Computed values

wurtzite GaN with Lu on 8.33% of the cation sites, (0001) film at 0% biaxial strain, one quasi-random Ga44Lu4N48 cell; r²SCAN+rVV10 (remark: not checked against measurements); static k value perpendicular to the c-axis at fixed strain 9.82; low-frequency dielectric constant for E ∥ c, clamped cell 11.11
calcium- and titanium-codoped wurtzite GaN, with 16.7% and 16.7% of cation sites occupied, respectively, (0001) film, equibiaxial strain 0%, one SQS realization, cell contents Ga32Ca8Ti8N48; PBEsol (remark: not checked against measurements); static k value perpendicular to the c-axis at fixed strain 12.42; low-frequency dielectric constant for E ∥ c, clamped cell 14.77
wurtzite AlN with Ca on 16.7% of the cation sites and Zr on 16.7% of the cation sites, (0001) film at -3% biaxial strain, one quasi-random Al32Ca8Zr8N48 cell; r²SCAN+rVV10 (remark: not checked against measurements); static k value perpendicular to the c-axis at fixed strain 10.26; low-frequency dielectric constant for E ∥ c, clamped cell 11.97
w-Al0.75Sc0.25N with 6.25% O on the anion sublattice and 2.08% compensating vacancies on the cation sublattice, (0001) film, equibiaxial strain +2%, one SQS realization, cell contents Al35Sc12N45O3; PBEsol (remark: not checked against measurements); static k value perpendicular to the c-axis at fixed strain 9.70; low-frequency dielectric constant for E ∥ c, clamped cell 13.50